DFT results

Within DFT-r2SCAN, HfMnAs2 (space group P-6m2) is found to have an average QTAIM charge of Hf of 1.71 e, an average QTAIM charge of Mn of 0.95 e and an average QTAIM charge of As of -1.33 e.